First-principles data

| compound | system | functional | remark | quadrupole coupling C_Q of ⁷¹Ga [MHz] | field-gradient asymmetry η |
|---|---|---|---|---|---|
| amorphous mixed oxide of indium, gallium and zinc in the atomic proportions 2:3:1 | Ga atom (bonded to 4 O at 1.81 to 1.89 Å), defect-free, melt-quenched sample 6 | r²SCAN | such values missed their lab check; a learned potential made the glass | -22.1 | 0.12 |